Ag monomer at an A step (square microfacet) on Ru(0001); DFT-PBEsol; first-neighbour Ru distance at the step foot 2.73 Å; Bader net atomic charge at the bottom of the step -0.04 e; size of the Hirshfeld local spin moment at the step foot 0.00 Bohr magnetons